1. HfO2 (amorphous, 6.7 surface F per nm²), reaction [C2H6N]* + MoCl5 → Cl* + [C2H6N]MoCl4 at a full inhibitor layer of (dimethylamino)trimethylsilane (bound by SiMe3(NMe2) + F* → C2H6N* + SiC3H9F; 2.5 per nm²), simulation cell cross-section 1.19 nm²: HSE06-D3(BJ)//r2SCAN+rVV10 (remark: not checked against measurements; one patch of a glass that a learned potential made; other bonds change too; the slab has a lower form) reaction energy (from the separated reactants to the separated products) -1.01 eV
2. a-SiO2 (4.1 OH/nm²), reaction O-[C3H9Si]* + Mo(MeCp)(CO)2(NO) → O-Mo(CO)2(NO)* + [C3H9Si]MeCp (Mo(MeCp)(CO)2(NO) = dicarbonyl(methylcyclopentadienyl)(nitrosyl)molybdenum) at a full inhibitor layer of (dimethylamino)trimethylsilane (bound by SiMe3(NMe2) + H* → SiC3H9* + C2H7N; 2.8 per nm²), less one molecule per cell,, simulation cell cross-section 1.45 nm²: HSE06-D3(BJ)//r2SCAN+rVV10 (remark: not checked against measurements; one patch of a glass that a learned potential made; the slab has a lower form) reaction energy (from the separated reactants to the adsorbed products) 2.45 eV, reaction energy (from the separated reactants to the separated products) 2.61 eV
3. bare TiN(100), reaction Co(CO)3(NO) → O* + C3CoNO3* at a full inhibitor layer of aniline (bound by aniline → C6H6N* + ½ H2; 4.5 per nm²), less one molecule per cell,, 1.78 nm² cell: r2SCAN+rVV10 (remark: not checked against measurements) reaction energy (from the separated reactants to the adsorbed products) -2.00 eV
4. clean W(110), reaction C8H18O3P* → C8H18O2P* + O* at a full inhibitor layer of octylphosphonic acid (bound by OctPO3H2 → PC8H18O3* + ½ H2; 5.4 per nm²), simulation cell cross-section 1.48 nm²: RPBE//r2SCAN+rVV10 (remark: r2SCAN+rVV10 missed its lab check on layers' densities and losses; the products may lie far above their lowest places) reaction energy (to the adsorbed products) 0.53 eV
5. clean Cu(111), reaction [C6H6N]* + NiCp2 → C5H5* + [C6H6N]Ni(C5H5) (NiCp2 = bis(cyclopentadienyl)nickel) at a full inhibitor layer of aniline (bound by aniline → C6H6N* + ½ H2; 5.4 per nm²), less one molecule per cell,, simulation cell cross-section 1.48 nm²: rev-vdW-DF2//r2SCAN+rVV10 (remark: not checked against measurements) reaction energy (from the separated reactants to the separated products) 1.10 eV